First-principles data

DFT (r2SCAN) gives the (001) surface of K4ThMo4O16 [I41/a] (ending in 2 O over 2 O and 4 O, from the bulk band edges) an electron affinity (EA) of 3.18 eV.
DFT (r2SCAN) predicts that the (001) facet of low-temperature monoclinic barium bismuth oxide [No. 14] (terminated by 2 O over 2 Bi, from the bulk band edges) has an electron affinity (EA) of 4.36 eV.
hybrid DFT (HSE06) predicts that the (111) facet of cubic ScRhZn4 [No. 216] (terminated by Sc over Zn, from the bulk band edges) has an electron affinity (EA) of 2.80 eV.
r2SCAN+rVV10 predicts that the (10-10) facet of rhombohedral SrCa8Sb6 [No. 148] (terminated by SrCa8Sb6 over SrCa8Sb6, from the bulk band edges) has an electron affinity (EA) of 2.63 eV.
DFT (r2SCAN) gives the (110) facet of dittmarite-type KMgPO4·H2O (terminated by H over O and O, from the bulk band edges) an electron affinity (EA) of 0.39 eV.
hybrid DFT (HSE06) gives the (11-1) facet of monoclinic praseodymium scandium borate [No. 15] (terminated by 3 O over ScO, from the bulk band edges) (remark: 4f levels left out) an electron affinity (EA) of 1.43 eV.
hybrid DFT (HSE06) gives the (001) surface of SeO2 [P212121] (ending in O over Se, from the bulk band edges) an electron affinity (EA) of 4.09 eV.
r2SCAN+rVV10 predicts that the (021) facet of monoclinic Cu2SiTe3 [No. 9] (terminated by Te over Cu, Te and Si, from the bulk band edges) has an electron affinity (EA) of 4.00 eV.
r2SCAN+rVV10 predicts that the (102) facet of tetragonal Ag2BeSnSe4 [No. 82] (terminated by Se over Ag2BeSnSe2, from the bulk band edges) has an electron affinity (EA) of 4.89 eV.
hybrid DFT (HSE06) predicts that the (11-2) facet of monoclinic RbCrV2O7 [No. 13] (terminated by half a layer of O over half a layer of O and O, from the bulk band edges) has an electron affinity (EA) of 4.39 eV.
r2SCAN+U gives the (10-11) facet of trigonal CaMgMnF6 [No. 163] (terminated by F (out of MgF) over F, Mn and MgF, from the bulk band edges) an electron affinity (EA) of 1.97 eV.
hybrid DFT (HSE06) gives the (001) facet of monoclinic BaBi2O4 [No. 12] (terminated by O over BaBi, from the bulk band edges) an electron affinity (EA) of 1.62 eV.